Calculated properties

CoTi2Si2 (space group C2/m) by optB88-vdW (remark: doubtful: it includes the strain energy of another functional's geometry) -> ΔHf -0.72 eV atom⁻¹
Ti4MnPd3 (space group P4/mmm) by HSE (remark: doubtful: it includes the strain energy of another functional's geometry) -> ΔHf -0.35 eV atom⁻¹
Pb2Si11C (space group Imm2) by PET-OMat-S (machine-learned potential) -> ΔHf 0.34 eV atom⁻¹
Sr8Te3SeH8 (space group C2/m) by AM05 (remark: doubtful: it includes the strain energy of another functional's geometry) -> ΔHf -1.15 eV atom⁻¹
Ti2Pt6B (space group Fm-3m) by GGA-PBEsol -> ΔHf -0.59 eV atom⁻¹
Mn2Fe5Pt3 (space group P2/m) by GGA-PBEsol (remark: doubtful) -> ΔHf -0.06 eV atom⁻¹
AgCu2AsSe4 (space group P-42m) by r²SCAN (remark: doubtful: it relaxed to a cell whose proportions differ from the given one's by over 8%) -> ΔHf 0.01 eV atom⁻¹
CrRh6Au (space group P4/mmm) by MS-PBEl (remark: doubtful) -> ΔHf -0.01 eV atom⁻¹
Hf3Pt4Ge4 (space group Immm) by PET-OMat-S (machine-learned potential) -> ΔHf -0.71 eV atom⁻¹
Cs3KAg2Sb2 (space group Pm) by GGA-PBEsol -> ΔHf -0.38 eV atom⁻¹
Ba2IrPtSe6 (space group Fm-3m) by DFT-LDA (remark: doubtful: it includes the strain energy of another functional's geometry) -> ΔHf -0.65 eV atom⁻¹
MgMnCo2 (space group R-3m) by PET-OMat-S (machine-learned potential) -> ΔHf 0.10 eV atom⁻¹